| crystal | system | functional | remark | log10 of the Eyring rate per bond in s⁻¹ (80 °C, 1 mol/L of etchant) |
|---|---|---|---|---|
| F⁻-induced Si–Si bond scission in the silicon model cluster SiH(SiH3)2–SiH3 in water | 3 added explicit waters, c(etchant) = 1 mol/L, along the associative path | PBE0-D3(BJ)/SMD//B3LYP-D4 | this method missed its lab check; the change with temperature is unreliable | -6.4 |